Computed values

| crystal | space group | theory | result |
|---|---|---|---|
| FLa2NTe | I-4m2 | r2SCAN | average partial charge on lanthanum by Bader partitioning 1.93 e; average partial charge on nitrogen by Bader partitioning -1.70 e; average partial charge on tellurium by Bader partitioning -1.33 e; average partial charge on fluorine by Bader partitioning -0.82 e |
| Au3LiNa2 | P63/mmc | r2SCAN | average partial charge on sodium by Bader partitioning 0.80 e; average partial charge on lithium by Bader partitioning 0.86 e; average partial charge on gold by Bader partitioning -0.82 e |
| CaAsSe3 | P21/c | r2SCAN+rVV10 | formation enthalpy -0.93 eV per atom |
| ordered La2AsTe0.5S0.5 | Imma | r2SCAN+rVV10 | width of the hyperbolic frequency range 0.00 eV; mean imaginary part of the interband dielectric function from 800 to 2500 nm 2.4 |
| Ac2BiH3 | C2/m | r2SCAN shifted to the HSE06 gap+SOC | calculated absorption onset energy minus bandgap 0.30 eV; energy at which direct absorption first reaches 10 per micrometre 1.46 eV; coefficient of direct absorption for 589 nm light 29 per μm; ideal solar conversion efficiency of a 0.5 micron thick PV cell without phonon-assisted absorption 21.1 % |
| La2S6TiV | P21/c | r2SCAN | elastic shear modulus 41.3 GPa; elastic modulus (E) 106 GPa; Poisson's ratio 0.29; density 4.47 g cm⁻³; bulk modulus 82.2 GPa; universal anisotropy factor AU 0.39 |
| Ca2FeO6Ta | P21/m | r2SCAN+U | ratio of bulk modulus to shear modulus 1.84; longitudinal acoustic velocity 7.16 km s⁻¹; shear wave velocity 4.02 km s⁻¹; average speed of sound 4.48 km s⁻¹; Debye temp. 586 K; minimum lattice thermal conductivity κ_min 1.6 W m-1 K-1 |
| CrO12Ru2Sr6 | C2/m | r2SCAN+U | mean atomic volume 13.6 Å³/atom |